Relaxed structures from a DFT study of Cl on C's site at the Si core of the basal 90° Shockley partial in SiC (P63mc)

They can include metastable forms and reference structures, such as a clean host or a free molecule. Learned potentials proposed many of the starting structures, and made any amorphous part.

The defect in the dipole's cell (C447ClSi448, charge +2, net moment 1 μB), relaxed in r2SCAN:
896
Lattice="19.5527 -20.1928 -1.5565 17.7566 20.1928 1.5522 0 0 12.3107" pbc="T T T"
Si 8.976 -2.387 -0.185
C 8.891 -5.504 -0.063
C 17.587 -17.96 -0.013
Si 19.382 -17.337 -0.008
C 19.458 -15.446 -0.01
Si 15.943 -14.788 -0.011
Si 21.248 -14.822 -0.011
C 15.97 -12.902 -0.011
C 21.284 -12.92 -0.013
Si 14.206 -12.27 -0.012
Si 19.514 -12.286 -0.012
Si 24.853 -12.316 -0.019
C 14.204 -10.4 -0.013
C 19.52 -10.395 -0.011
C 24.863 -10.403 -0.012
Si 12.429 -9.787 -0.014
Si 17.741 -9.764 -0.011
Si 23.082 -9.76 -0.012
Si 28.431 -9.787 -0.01
C 12.411 -7.916 -0.019
C 17.719 -7.872 -0.01
C 28.437 -7.861 0.008
C 23.072 -7.846 -0.009
Si 8.884 -7.352 -0.035
Si 14.169 -7.281 -0.012
Si 30.24 -7.265 -0.012
Si 19.485 -7.242 -0.009
Si 24.852 -7.211 -0.009
C 14.128 -5.406 -0.009
C 19.431 -5.35 -0.007
C 24.818 -5.288 -0.001
C 30.304 -5.327 0.031
Si 10.645 -4.887 -0.02
Si 5.415 -4.812 -0.022
Si 15.87 -4.748 -0.006
Si 21.191 -4.707 -0.007
Si 32.105 -4.717 -0.001
Si 26.598 -4.639 0.034
C 10.654 -3.057 -0.009
C 5.497 -2.926 -0.019
C 15.77 -2.857 0.001
C 21.073 -2.809 -0.008
C 32.218 -2.794 -0.007
Si 13.984 -2.254 0.003
Si 3.8 -2.238 0.01
Si 19.248 -2.195 -0.004
Si 24.538 -2.097 0.037
C 13.781 -0.367 0.027
C 19.045 -0.31 -0.001
C 36.022 -0.301 -0.006
C 26.515 -2.688 0.126
C 4.061 -0.345 0.071
Si 5.939 0.243 0.122
Si 11.988 0.227 0.07
Si 30.586 -2.015 0.239
Si 27.138 0.562 0.394
Si 9.406 0.202 1.201
C 8.075 -3.028 1.362
Si 25.05 0.548 1.415
C 8.968 2.093 1.413
C 20.238 -17.978 1.533
C 22.122 -15.465 1.529
C 16.808 -15.429 1.527
Si 23.923 -14.853 1.522
Si 18.589 -14.804 1.527
C 13.325 -12.879 1.528
C 18.624 -12.91 1.527
C 23.954 -12.941 1.522
Si 16.858 -12.277 1.526
Si 22.179 -12.296 1.526
C 11.549 -10.409 1.526
C 16.859 -10.396 1.527
C 22.19 -10.394 1.528
C 27.537 -10.421 1.527
Si 9.772 -9.804 1.524
Si 15.084 -9.774 1.527
Si 20.407 -9.762 1.528
Si 25.76 -9.763 1.526
C 9.765 -7.942 1.511
C 15.062 -7.893 1.525
C 20.388 -7.862 1.53
C 25.761 -7.832 1.53
Si 11.529 -7.324 1.526
Si 16.821 -7.256 1.529
Si 22.161 -7.229 1.53
Si 27.547 -7.204 1.537
C 6.26 -5.456 1.515
C 11.509 -5.464 1.529
C 16.769 -5.371 1.532
C 22.111 -5.331 1.533
C 27.561 -5.26 1.542
Si 8.033 -4.877 1.457
Si 13.24 -4.787 1.529
Si 18.52 -4.726 1.533
Si 23.878 -4.684 1.538
Si 29.394 -4.676 1.539
C 2.898 -2.871 1.541
C 13.166 -2.897 1.541
C 18.405 -2.833 1.536
C 29.467 -2.757 1.536
Si 6.378 -2.358 1.525
Si 11.395 -2.311 1.525
Si 16.601 -2.216 1.542
Si 21.904 -2.17 1.542
C 21.675 -0.289 1.535
C 33.381 -0.276 1.507
Si 19.874 0.333 1.543
Si 35.187 0.345 1.528
Si 29.925 0.434 1.545
C 19.716 2.223 1.543
Si 5.187 2.796 1.544
Si 10.752 2.753 1.515
Si 16.147 2.821 1.546
Si 21.454 2.874 1.543
Si 31.865 2.909 1.547
C 5.25 4.696 1.535
C 10.688 4.656 1.531
C 16.066 4.711 1.543
C 21.391 4.754 1.546
C 31.922 4.785 1.543
Si 7.058 5.302 1.508
Si 12.469 5.309 1.539
Si 17.834 5.356 1.543
Si 28.423 5.466 1.547
C 7.077 7.225 1.527
C 12.445 7.22 1.541
C 17.798 7.251 1.543
C 23.116 7.288 1.548
C 28.425 7.325 1.541
Si 10.656 7.841 1.538
Si 16.014 7.866 1.543
Si 21.339 7.891 1.545
Si 26.649 7.921 1.548
C 10.66 9.761 1.544
C 16.01 9.762 1.544
C 21.329 9.767 1.542
C 26.644 9.778 1.538
Si 14.233 10.392 1.544
Si 19.56 10.396 1.543
Si 24.867 10.386 1.54
C 14.258 12.304 1.548
C 19.575 12.287 1.544
C 24.867 12.252 1.535
Si 16.049 12.924 1.547
Si 21.352 12.899 1.542
C 16.105 14.823 1.548
C 21.394 14.781 1.543
Si 17.906 15.448 1.549
C 23.745 -2.784 1.555
Si 33.179 -2.167 1.558
Si 27.658 -2.068 1.618
C 11.155 -0.422 1.592
C 1.353 -0.316 1.551
C 16.385 -0.331 1.559
Si 3.163 0.304 1.567
Si 14.563 0.284 1.583
C 3.357 2.195 1.551
C 14.378 2.177 1.55
C 30.083 2.304 1.559
C 24.901 2.396 1.552
Si 26.652 3.006 1.605
C 26.661 4.852 1.573
Si 23.139 5.414 1.554
C 18.019 17.346 1.555
Si 16.282 17.998 1.553
C 28.159 -0.228 1.728
C 6.749 -0.523 1.757
C 8.28 -0.528 2.472
Si 8.811 -2.358 2.905
Si 8.884 -7.338 3.045
C 8.88 -5.48 3.02
Si 10.619 -4.831 3.049
Si 24.668 -2.113 3.05
C 24.399 -0.234 3.004
C 30.827 -0.242 3.015
Si 7.944 2.716 2.971
C 7.955 4.639 3.026
C 17.58 -17.961 3.065
Si 19.376 -17.336 3.069
C 19.455 -15.446 3.067
Si 15.953 -14.775 3.066
Si 21.245 -14.821 3.066
C 15.977 -12.895 3.067
C 21.282 -12.919 3.064
Si 14.209 -12.271 3.068
Si 19.512 -12.286 3.066
Si 24.855 -12.316 3.058
C 14.206 -10.402 3.066
C 19.519 -10.395 3.067
C 24.866 -10.4 3.064
Si 12.431 -9.792 3.064
Si 17.74 -9.765 3.067
Si 23.083 -9.758 3.066
Si 28.433 -9.771 3.065
C 12.417 -7.926 3.059
C 17.718 -7.874 3.068
C 23.075 -7.844 3.068
C 28.444 -7.832 3.075
Si 14.171 -7.283 3.063
Si 19.484 -7.242 3.069
Si 24.856 -7.204 3.069
Si 30.241 -7.223 3.075
C 14.131 -5.407 3.064
C 19.43 -5.352 3.072
C 24.832 -5.285 3.069
C 30.27 -5.292 3.086
Si 5.416 -4.818 3.064
Si 15.869 -4.746 3.071
Si 21.189 -4.71 3.073
Si 32.1 -4.707 3.076
Si 26.62 -4.623 3.077
C 5.503 -2.941 3.072
C 10.576 -2.937 3.056
C 15.765 -2.854 3.078
C 21.065 -2.816 3.077
C 32.197 -2.801 3.08
C 26.576 -2.683 3.076
Si 3.796 -2.247 3.08
Si 13.975 -2.248 3.085
Si 19.246 -2.198 3.077
Si 30.434 -2.103 3.104
C 13.695 -0.367 3.14
C 3.979 -0.35 3.109
C 19.035 -0.314 3.075
C 36.014 -0.3 3.077
Si 5.772 0.24 3.146
Si 0.521 0.325 3.094
Si 17.235 0.312 3.087
Si 22.534 0.367 3.053
Si 32.578 0.373 3.055
C 6.071 2.13 3.067
C 11.661 2.118 3.086
C 17.064 2.205 3.083
C 22.347 2.251 3.082
C 32.713 2.26 3.076
C 27.523 2.383 3.147
Si 2.495 2.832 3.093
Si 13.45 2.78 3.09
Si 18.815 2.847 3.08
Si 24.059 2.94 3.104
Si 34.494 2.879 3.077
Si 29.272 3.015 3.095
C 13.376 4.678 3.081
C 18.737 4.732 3.081
C 24.026 4.806 3.102
C 29.298 4.858 3.082
Si 9.759 5.272 3.065
Si 15.155 5.332 3.082
Si 20.494 5.378 3.084
Si 31.07 5.445 3.082
Si 25.777 5.453 3.108
C 9.758 7.202 3.076
C 15.123 7.235 3.082
C 20.462 7.265 3.083
C 25.768 7.314 3.091
Si 7.977 7.851 3.072
Si 13.335 7.851 3.082
Si 18.682 7.879 3.082
Si 23.991 7.909 3.086
Si 29.31 7.925 3.082
C 13.337 9.758 3.084
C 18.674 9.765 3.082
C 23.984 9.773 3.08
Si 11.559 10.398 3.087
Si 16.902 10.396 3.083
Si 22.212 10.393 3.081
C 11.579 12.317 3.096
C 16.924 12.296 3.085
C 22.219 12.271 3.08
Si 13.375 12.934 3.088
Si 18.706 12.916 3.084
Si 23.993 12.87 3.073
C 13.427 14.844 3.091
C 18.761 14.807 3.086
Si 20.549 15.427 3.084
Si 15.242 15.457 3.091
C 15.358 17.36 3.093
Si 18.927 17.98 3.095
Si 11.817 0.218 3.187
Si 27.87 0.577 3.447
Si 8.343 0.212 4.293
C 8.061 -3.007 4.496
Si 29.97 0.556 4.468
C 8.797 2.08 4.502
C 20.236 -17.976 4.606
C 22.121 -15.463 4.603
C 16.806 -15.431 4.605
Si 23.922 -14.85 4.596
Si 18.588 -14.805 4.606
C 13.322 -12.886 4.606
C 18.623 -12.911 4.606
C 23.953 -12.938 4.597
Si 16.858 -12.277 4.606
Si 22.179 -12.295 4.602
C 11.549 -10.409 4.603
C 16.859 -10.396 4.606
C 22.19 -10.393 4.604
C 27.538 -10.412 4.6
Si 9.773 -9.805 4.598
Si 15.083 -9.772 4.605
Si 20.408 -9.76 4.605
Si 25.76 -9.759 4.603
C 9.766 -7.944 4.584
C 15.06 -7.89 4.604
C 20.392 -7.859 4.607
C 25.761 -7.829 4.608
Si 11.528 -7.321 4.589
Si 16.82 -7.256 4.606
Si 22.166 -7.224 4.607
Si 27.545 -7.187 4.613
C 6.261 -5.462 4.597
C 11.507 -5.458 4.582
C 16.768 -5.371 4.609
C 22.124 -5.323 4.609
C 27.537 -5.242 4.626
Si 8.024 -4.868 4.556
Si 13.246 -4.798 4.603
Si 18.518 -4.727 4.61
Si 23.898 -4.67 4.608
Si 29.343 -4.621 4.609
C 2.903 -2.866 4.62
C 13.18 -2.919 4.613
C 18.401 -2.834 4.613
C 23.806 -2.764 4.6
C 29.339 -2.634 4.602
Si 11.414 -2.365 4.626
Si 6.382 -2.299 4.608
Si 16.601 -2.217 4.617
Si 21.934 -2.17 4.603
Si 33.154 -2.17 4.607
C 1.37 -0.316 4.641
C 16.398 -0.332 4.624
C 21.683 -0.291 4.581
C 33.371 -0.279 4.605
Si 14.588 0.286 4.64
Si 19.877 0.331 4.603
Si 35.177 0.344 4.616
Si 25.106 0.396 4.6
C 3.372 2.189 4.634
C 14.394 2.179 4.623
C 19.714 2.222 4.617
C 24.953 2.289 4.633
C 30.141 2.399 4.62
Si 10.683 2.681 4.599
Si 5.208 2.781 4.627
Si 16.155 2.824 4.621
Si 21.452 2.871 4.618
Si 31.895 2.948 4.616
C 10.655 4.616 4.61
C 5.257 4.686 4.615
C 16.069 4.713 4.62
C 21.389 4.754 4.621
C 26.66 4.837 4.649
C 31.941 4.813 4.618
Si 7.065 5.289 4.588
Si 12.451 5.29 4.616
Si 17.836 5.357 4.62
Si 23.134 5.423 4.628
Si 28.422 5.458 4.631
C 7.079 7.217 4.606
C 12.436 7.211 4.618
C 17.799 7.252 4.621
C 23.113 7.294 4.624
C 28.424 7.32 4.623
Si 10.652 7.844 4.616
Si 16.014 7.867 4.62
Si 21.337 7.894 4.622
Si 26.649 7.92 4.626
C 10.657 9.764 4.621
C 16.01 9.763 4.621
C 21.328 9.769 4.62
C 26.643 9.777 4.616
Si 14.234 10.396 4.622
Si 19.559 10.396 4.621
Si 24.869 10.388 4.617
C 14.259 12.307 4.625
C 19.575 12.286 4.622
C 24.868 12.256 4.612
Si 16.05 12.924 4.624
Si 21.351 12.898 4.62
C 16.107 14.822 4.627
C 21.394 14.779 4.621
Si 17.906 15.449 4.627
C 18.02 17.348 4.634
Si 16.281 17.997 4.635
Si 27.372 -2.056 4.675
C 6.597 -0.403 4.687
Si 3.191 0.299 4.667
Si 26.661 2.982 4.676
C 11.023 -0.535 4.835
C 26.889 -0.228 4.799
C 9.483 -0.556 5.513
Si 8.976 -2.387 5.97
C 17.586 -17.96 6.14
Si 19.382 -17.336 6.145
C 19.458 -15.446 6.145
Si 15.943 -14.787 6.143
Si 21.248 -14.822 6.143
C 15.97 -12.902 6.144
C 21.284 -12.92 6.142
Si 14.206 -12.27 6.144
Si 19.514 -12.285 6.143
Si 24.853 -12.314 6.135
C 14.204 -10.4 6.143
C 19.52 -10.394 6.144
C 24.865 -10.399 6.141
Si 12.428 -9.787 6.141
Si 17.741 -9.764 6.144
Si 23.083 -9.757 6.143
Si 28.434 -9.772 6.139
C 12.411 -7.916 6.136
C 17.719 -7.872 6.145
C 23.075 -7.843 6.146
C 28.444 -7.832 6.146
Si 8.884 -7.352 6.12
Si 14.169 -7.281 6.143
Si 19.486 -7.241 6.146
Si 24.855 -7.202 6.147
Si 30.24 -7.222 6.139
C 8.891 -5.504 6.092
C 14.128 -5.406 6.146
C 19.432 -5.351 6.147
C 30.268 -5.291 6.133
Si 10.645 -4.887 6.136
Si 5.415 -4.812 6.134
Si 15.87 -4.748 6.149
Si 21.192 -4.707 6.145
Si 32.094 -4.699 6.142
C 10.654 -3.057 6.146
C 5.497 -2.926 6.136
C 21.073 -2.811 6.14
C 32.178 -2.781 6.136
Si 19.25 -2.196 6.148
Si 30.395 -2.098 6.087
C 24.225 -0.256 6.104
C 36.024 -0.302 6.147
C 30.647 -0.208 6.071
Si 22.474 0.358 6.128
Si 32.513 0.385 6.118
C 11.687 2.119 6.141
Si 7.955 2.719 6.09
C 7.958 4.641 6.125
Si 9.759 5.276 6.144
Si 7.978 7.855 6.146
C 24.83 -5.282 6.154
Si 26.617 -4.621 6.187
C 15.769 -2.858 6.156
Si 13.984 -2.255 6.158
Si 3.801 -2.238 6.166
Si 24.627 -2.108 6.164
C 13.781 -0.367 6.182
C 4.061 -0.345 6.226
C 19.045 -0.312 6.151
Si 11.988 0.227 6.226
Si 0.516 0.327 6.166
Si 17.229 0.312 6.165
C 6.102 2.139 6.183
C 17.062 2.204 6.162
C 22.339 2.25 6.152
C 32.702 2.262 6.154
C 27.512 2.358 6.228
Si 2.493 2.836 6.166
Si 13.462 2.792 6.153
Si 18.815 2.844 6.158
Si 24.055 2.943 6.154
Si 34.491 2.876 6.156
Si 29.263 2.965 6.17
C 13.381 4.686 6.155
C 18.737 4.73 6.159
C 24.024 4.807 6.159
C 29.291 4.827 6.167
Si 15.157 5.336 6.157
Si 20.494 5.377 6.16
Si 25.777 5.449 6.181
Si 31.064 5.434 6.158
C 9.758 7.204 6.152
C 15.124 7.238 6.158
C 20.462 7.264 6.16
C 25.768 7.312 6.168
Si 13.334 7.853 6.156
Si 18.682 7.879 6.16
Si 23.992 7.909 6.163
Si 29.31 7.926 6.16
C 13.335 9.761 6.158
C 18.674 9.765 6.16
C 23.984 9.772 6.157
Si 11.558 10.403 6.159
Si 16.902 10.395 6.16
Si 22.212 10.392 6.158
C 11.579 12.328 6.163
C 16.925 12.295 6.162
C 22.22 12.271 6.158
Si 13.377 12.938 6.164
Si 18.707 12.916 6.161
Si 23.994 12.867 6.153
C 13.427 14.846 6.167
C 18.763 14.808 6.164
Si 20.55 15.43 6.163
Si 15.24 15.461 6.166
C 15.35 17.364 6.169
Si 18.932 17.981 6.174
C 26.57 -2.68 6.253
Si 5.939 0.243 6.278
Si 27.157 0.548 6.525
Si 9.406 0.202 7.356
C 8.075 -3.028 7.518
Si 8.033 -4.877 7.612
Si 33.186 -2.165 7.646
C 33.379 -0.275 7.65
Si 29.92 0.437 7.649
Si 25.06 0.546 7.558
C 8.968 2.093 7.568
C 20.238 -17.978 7.688
C 22.122 -15.465 7.684
C 16.81 -15.427 7.682
Si 23.923 -14.853 7.676
Si 18.59 -14.802 7.682
C 13.325 -12.881 7.683
C 18.624 -12.909 7.682
C 23.954 -12.94 7.675
Si 16.858 -12.278 7.682
Si 22.18 -12.296 7.68
C 11.549 -10.409 7.682
C 16.859 -10.397 7.682
C 22.19 -10.394 7.681
C 27.537 -10.42 7.674
Si 9.772 -9.804 7.679
Si 15.084 -9.774 7.682
Si 20.407 -9.762 7.683
Si 25.76 -9.763 7.68
C 9.765 -7.942 7.666
C 15.062 -7.893 7.681
C 20.389 -7.861 7.684
C 25.761 -7.832 7.684
Si 11.529 -7.324 7.681
Si 16.821 -7.256 7.684
Si 22.162 -7.229 7.684
Si 27.548 -7.204 7.688
C 6.26 -5.456 7.671
C 11.509 -5.464 7.684
C 16.769 -5.371 7.687
C 22.112 -5.331 7.686
C 27.562 -5.258 7.71
Si 13.24 -4.787 7.685
Si 18.52 -4.726 7.686
Si 23.879 -4.683 7.685
Si 29.396 -4.674 7.683
C 2.898 -2.871 7.696
C 13.166 -2.897 7.697
C 18.405 -2.833 7.688
C 23.748 -2.783 7.675
C 29.471 -2.756 7.682
Si 6.378 -2.358 7.681
Si 11.395 -2.311 7.681
Si 16.601 -2.216 7.696
Si 21.907 -2.171 7.681
C 11.154 -0.422 7.747
C 1.353 -0.316 7.705
C 16.385 -0.331 7.713
C 21.676 -0.29 7.681
Si 3.163 0.304 7.722
Si 14.563 0.284 7.738
Si 19.874 0.333 7.693
Si 35.187 0.346 7.675
C 3.358 2.195 7.706
C 14.378 2.177 7.705
C 19.716 2.223 7.696
C 30.082 2.305 7.709
C 24.905 2.393 7.709
Si 5.187 2.796 7.699
Si 10.752 2.754 7.67
Si 16.147 2.821 7.7
Si 21.455 2.873 7.692
Si 31.865 2.91 7.694
C 5.25 4.696 7.69
C 10.688 4.656 7.686
C 16.065 4.712 7.697
C 21.391 4.754 7.699
C 26.663 4.849 7.731
C 31.921 4.786 7.697
Si 7.058 5.303 7.663
Si 12.468 5.311 7.694
Si 17.833 5.356 7.697
Si 23.139 5.413 7.704
Si 28.423 5.465 7.704
C 7.076 7.225 7.68
C 12.444 7.222 7.696
C 17.798 7.251 7.698
C 23.116 7.288 7.701
C 28.425 7.324 7.699
Si 10.654 7.844 7.692
Si 16.013 7.866 7.698
Si 21.339 7.891 7.699
Si 26.649 7.921 7.703
C 10.658 9.764 7.694
C 16.01 9.763 7.699
C 21.33 9.767 7.698
C 26.644 9.778 7.693
Si 14.234 10.394 7.698
Si 19.56 10.396 7.699
Si 24.868 10.386 7.695
C 14.259 12.304 7.7
C 19.576 12.287 7.7
C 24.867 12.252 7.69
Si 16.05 12.923 7.7
Si 21.352 12.899 7.697
C 16.108 14.821 7.701
C 21.395 14.781 7.698
Si 17.907 15.447 7.703
C 18.022 17.345 7.708
Si 16.286 17.997 7.7
Si 27.658 -2.071 7.754
Si 26.655 3 7.757
C 6.749 -0.523 7.913
C 28.161 -0.231 7.893
C 8.28 -0.528 8.627
Si 30.643 -2.014 8.933
Si 8.811 -2.358 9.061
C 30.846 -0.211 9.139
Si 7.944 2.716 9.126
C 17.582 -17.958 9.22
Si 19.379 -17.335 9.224
C 19.456 -15.445 9.222
Si 15.953 -14.776 9.222
Si 21.246 -14.82 9.221
C 15.976 -12.896 9.222
C 21.283 -12.919 9.219
Si 14.208 -12.272 9.223
Si 19.513 -12.285 9.221
Si 24.855 -12.318 9.212
C 14.206 -10.403 9.222
C 19.52 -10.394 9.222
C 24.865 -10.404 9.217
Si 12.431 -9.792 9.219
Si 17.741 -9.765 9.222
Si 23.082 -9.761 9.221
Si 28.431 -9.786 9.214
C 12.418 -7.926 9.215
C 17.718 -7.874 9.223
C 28.437 -7.86 9.213
C 23.073 -7.846 9.223
Si 8.884 -7.338 9.2
Si 14.172 -7.282 9.218
Si 30.24 -7.264 9.227
Si 19.484 -7.242 9.224
Si 24.854 -7.212 9.225
C 8.88 -5.48 9.175
C 14.131 -5.407 9.219
C 19.43 -5.352 9.226
C 24.822 -5.29 9.225
C 30.306 -5.325 9.19
Si 5.415 -4.818 9.22
Si 10.619 -4.831 9.204
Si 15.87 -4.746 9.226
Si 21.189 -4.709 9.225
Si 32.113 -4.723 9.219
Si 26.602 -4.639 9.232
C 5.502 -2.941 9.228
C 10.576 -2.937 9.211
C 15.766 -2.853 9.233
C 21.066 -2.814 9.223
C 32.246 -2.812 9.221
C 26.523 -2.682 9.212
Si 3.795 -2.247 9.235
Si 13.975 -2.248 9.24
Si 19.246 -2.197 9.228
Si 24.592 -2.103 9.175
C 19.035 -0.313 9.227
C 36.012 -0.299 9.229
C 24.376 -0.223 9.154
Si 0.521 0.325 9.248
Si 17.235 0.313 9.24
Si 22.516 0.374 9.199
Si 32.605 0.395 9.198
C 6.071 2.13 9.222
C 11.661 2.118 9.241
C 17.064 2.205 9.237
C 22.341 2.255 9.235
C 32.72 2.27 9.229
Si 2.496 2.832 9.247
Si 13.45 2.78 9.245
Si 18.814 2.847 9.233
Si 24.05 2.95 9.25
Si 34.501 2.884 9.23
Si 29.275 3.008 9.249
C 7.955 4.639 9.181
C 13.376 4.678 9.235
C 18.737 4.732 9.236
C 29.299 4.851 9.24
Si 9.759 5.272 9.22
Si 15.155 5.332 9.237
Si 20.494 5.379 9.237
Si 31.071 5.443 9.237
C 9.758 7.202 9.229
C 15.123 7.235 9.237
C 20.462 7.265 9.237
C 25.768 7.314 9.246
Si 7.977 7.851 9.222
Si 13.335 7.851 9.237
Si 18.682 7.879 9.237
Si 23.991 7.909 9.241
Si 29.309 7.924 9.238
C 13.337 9.759 9.237
C 18.674 9.766 9.237
C 23.984 9.772 9.235
Si 11.559 10.399 9.231
Si 16.902 10.396 9.238
Si 22.212 10.393 9.236
C 11.579 12.318 9.23
C 16.924 12.296 9.239
C 22.219 12.271 9.235
Si 13.375 12.934 9.236
Si 18.706 12.916 9.239
Si 23.993 12.87 9.229
C 13.427 14.845 9.234
C 18.761 14.807 9.242
Si 20.549 15.427 9.24
Si 15.243 15.456 9.238
C 15.362 17.36 9.237
Si 18.927 17.981 9.249
C 13.695 -0.367 9.295
C 3.978 -0.349 9.265
Si 5.772 0.24 9.301
Si 11.818 0.218 9.342
C 27.525 2.374 9.308
C 24.023 4.811 9.254
Si 25.776 5.453 9.261
Si 27.861 0.569 9.591
Si 8.342 0.212 10.448
Si 29.975 0.537 10.634
C 9.766 -7.944 10.739
Si 11.528 -7.321 10.744
C 11.507 -5.458 10.737
Si 8.024 -4.868 10.711
C 8.061 -3.008 10.651
Cl 29.31 -2.528 10.748
C 21.675 -0.286 10.736
C 8.797 2.08 10.658
Si 7.065 5.289 10.743
C 20.236 -17.976 10.762
C 22.121 -15.463 10.758
C 16.808 -15.429 10.761
Si 23.922 -14.851 10.752
Si 18.59 -14.804 10.762
C 13.322 -12.888 10.762
C 18.624 -12.91 10.761
C 23.954 -12.939 10.752
Si 16.858 -12.277 10.762
Si 22.179 -12.296 10.758
C 11.55 -10.409 10.758
C 16.859 -10.396 10.762
C 22.19 -10.395 10.76
C 27.537 -10.42 10.755
Si 9.773 -9.805 10.754
Si 15.084 -9.772 10.76
Si 20.408 -9.761 10.761
Si 25.755 -9.769 10.758
C 15.061 -7.89 10.759
C 20.39 -7.859 10.762
C 25.753 -7.848 10.763
Si 16.821 -7.255 10.762
Si 22.164 -7.227 10.763
Si 27.549 -7.231 10.769
C 6.26 -5.462 10.752
C 16.768 -5.371 10.764
C 22.118 -5.324 10.764
C 27.485 -5.268 10.783
Si 29.345 -5.272 10.767
Si 13.246 -4.798 10.759
Si 18.519 -4.726 10.765
Si 23.889 -4.677 10.763
C 2.901 -2.865 10.776
C 13.181 -2.919 10.768
C 18.404 -2.833 10.768
C 23.784 -2.762 10.754
Si 11.415 -2.365 10.781
Si 6.382 -2.299 10.764
Si 16.602 -2.216 10.772
Si 21.911 -2.165 10.758
Si 33.175 -2.152 10.763
Si 26.87 -1.948 10.84
C 6.597 -0.403 10.843
C 1.368 -0.316 10.796
C 16.399 -0.331 10.779
C 33.373 -0.268 10.76
Si 3.19 0.299 10.822
Si 14.589 0.286 10.796
Si 19.87 0.334 10.757
Si 35.185 0.348 10.771
Si 25.039 0.446 10.752
C 3.372 2.189 10.789
C 14.394 2.179 10.778
C 19.71 2.224 10.772
C 24.935 2.315 10.787
C 30.145 2.377 10.776
Si 10.683 2.681 10.754
Si 5.207 2.781 10.783
Si 16.155 2.824 10.776
Si 21.446 2.875 10.773
Si 31.899 2.945 10.773
Si 26.656 2.985 10.832
C 10.655 4.616 10.765
C 5.257 4.686 10.77
C 16.07 4.713 10.775
C 21.387 4.756 10.776
C 26.658 4.837 10.804
C 31.94 4.809 10.774
Si 12.452 5.289 10.771
Si 17.836 5.357 10.775
Si 23.132 5.426 10.782
Si 28.422 5.455 10.786
C 7.08 7.217 10.759
C 12.437 7.21 10.773
C 17.8 7.252 10.776
C 23.112 7.296 10.779
C 28.424 7.318 10.778
Si 10.654 7.842 10.769
Si 16.015 7.866 10.775
Si 21.337 7.895 10.777
Si 26.649 7.92 10.781
C 10.66 9.762 10.772
C 16.01 9.763 10.776
C 21.328 9.769 10.775
C 26.644 9.776 10.771
Si 14.234 10.394 10.776
Si 19.559 10.397 10.776
Si 24.868 10.388 10.772
C 14.258 12.307 10.777
C 19.574 12.287 10.777
C 24.868 12.256 10.767
Si 16.049 12.924 10.778
Si 21.351 12.898 10.775
C 16.104 14.824 10.781
C 21.394 14.779 10.777
Si 17.906 15.449 10.781
C 18.018 17.349 10.787
Si 16.28 17.999 10.783
C 11.024 -0.535 10.991
C 26.82 -0.164 10.953
C 9.483 -0.556 11.668
Si 7.955 2.72 12.245
C 24.203 -0.243 12.265
C 30.682 -0.191 12.26
Si 0.515 0.327 12.322
Si 17.229 0.312 12.322
Si 22.453 0.366 12.291
Si 32.543 0.401 12.289
C 6.102 2.139 12.338
C 11.687 2.119 12.297
C 17.062 2.204 12.318
C 22.332 2.255 12.309
C 32.708 2.27 12.313
Si 2.493 2.836 12.322
Si 13.462 2.792 12.308
Si 18.814 2.844 12.315
Si 34.497 2.88 12.314
Si 24.045 2.954 12.316
Si 29.263 2.955 12.33
C 7.958 4.642 12.281
C 13.381 4.685 12.311
C 18.737 4.731 12.315
C 24.02 4.814 12.316
C 29.291 4.82 12.321
Si 9.76 5.276 12.3
Si 15.159 5.335 12.312
Si 20.494 5.378 12.317
Si 31.063 5.432 12.315
Si 25.775 5.452 12.336
C 9.759 7.204 12.307
C 15.126 7.236 12.313
C 20.462 7.264 12.316
C 25.768 7.313 12.322
Si 13.337 7.848 12.311
Si 7.978 7.851 12.302
Si 18.682 7.879 12.315
Si 23.991 7.909 12.318
Si 29.31 7.925 12.314
C 13.34 9.753 12.313
C 18.674 9.765 12.315
C 23.984 9.772 12.312
Si 11.563 10.389 12.314
Si 16.901 10.396 12.316
Si 22.212 10.392 12.314
C 11.593 12.304 12.318
C 16.923 12.297 12.317
C 22.219 12.271 12.313
Si 13.38 12.93 12.319
Si 18.706 12.917 12.317
Si 23.994 12.867 12.308
C 13.426 14.848 12.322
C 18.761 14.809 12.319
Si 20.549 15.43 12.318
Si 15.243 15.462 12.321
C 15.353 17.366 12.324
Si 18.929 17.981 12.33
C 27.507 2.358 12.382
